When stannite Cu2ZnSiSe4 is calculated with r2SCAN, the V/N is 21 Å³/atom. When the L12 CoPd3(111) surface is calculated with r2SCAN (remark: on (111), O next to Co, H to Pd), the kinetic barrier to dissociation of surface-bound H2O with the r2SCAN meta-GGA is 0.83 eV, the r²SCAN barrier height E_b for dissociative chemisorption of gaseous H2O is 0.25 eV and the r2SCAN TS energy for H2O dissociation relative to the gas-phase molecule and clean surface is 0.254 eV. We ran r2SCAN on UTi3Tc4 (Pmmm, No. 47) and found that its computed electronic band gap is 0.0 eV. We ran r2SCAN+rVV10 on Ce2CoSb4 (P-4m2, No. 115) and found that its bulk modulus K is 62 GPa. We ran r2SCAN, against HSE06's band edges on a Nb_Mo center in KLaMo2O8 (C2/c, No. 15) and found that its donor level below the CBM is 3.32 eV, its deepest defect level measured from the nearest band edge is 1.44 eV, its acceptor ionization energy is 1.44 eV, its classical carrier capture barrier ΔE_b is 0.98 eV and its acceptor PL peak energy is 2.21 eV. When Pt3CuAl (Cmcm, No. 63) is calculated with r2SCAN, the modulus of elasticity in shear is 75 GPa and the modulus of elasticity in tension is 203 GPa. When Y4ZrN5 (I4/m, No. 87) is calculated with r2SCAN, the formation energy per atom is -2.0 eV/atom. We ran r2SCAN on V2Mn3Al (Cmmm, No. 65) and found that its density is 5.93 g/cm³, its energy relative to the most stable decomposition products is 3 meV/atom, its E_coh is 4.07 eV/atom and its density of states at the Fermi energy is 0.31 per eV per atom. We ran RPBE on the (01-12) surface of Sm2Rh3Zn (R-3m) and found that its RPBE molecular adsorption energy of N2 is -0.67 eV. We ran r2SCAN on the TmMgAu(11-21) surface (P-62m, No. 189) and found that its adsorption energy of intact H2 (r²SCAN) is -0.15 eV. When chalcopyrite GaAlN2 is calculated with r2SCAN+rVV10, the modulus of elasticity in shear is 121 GPa and the modulus of elasticity in tension is 304 GPa. When a Sb_Si center in pyrochlore Sc2Si2O7 (Fd-3m, No. 227) is calculated with the study of a defect (r2SCAN, along one configuration coordinate), the defect emission linewidth (FWHM) at T = 300 K is 0.57 eV and the defect electron-phonon coupling strength (Huang-Rhys S) is 8.4. We ran r2SCAN+rVV10 on Ge5Te4S (Imm2) and found that its V/N is 26 Å³/atom. When PdSbSe (P213) is calculated with r2SCAN, the formation energy per atom is -0.4 eV/atom. We ran r2SCAN+D4 on the Li2TeCl6(0001) surface (P-31m, No. 162) and found that its ionization energy is 7.5 eV. We ran r2SCAN+rVV10 on Fe6CoSi (R3m) and found that its formation energy per atom is -0.2 eV/atom. When NbCoAs (Pnma, No. 62) is calculated with r2SCAN, the modulus of elasticity in shear is 97 GPa and the modulus of elasticity in tension is 253 GPa. We ran r2SCAN on Na2WO4 (Fd-3m, No. 227) and found that its depth of the hole polaron level is 1.45 eV and its hole self-trapping energy is 0.574 eV. When Cr4Ni15Ga (I4/m) is calculated with r2SCAN, the V/N is 11 Å³/atom. When half-Heusler LiCdP (F-43m, No. 216) is calculated with r2SCAN, the V/N is 19 Å³/atom. We ran HSE06 on Ba9Y2Si6O24 (R-3, No. 148) and found that its computed direct gap E_g^dir is 6.47 eV. When the (11-20) surface of InAl2N3 (P63mc) is calculated with r2SCAN, the surface energy per unit area is 1.7 J/m2. We ran r2SCAN on the Zr4N5(201) surface (C2/m, No. 12) and found that its vacuum work function is 3.2 eV. When V2InN (P6_3/mmc, No. 194) is calculated with PBEsol, the formation energy per atom is -0.7 eV/atom.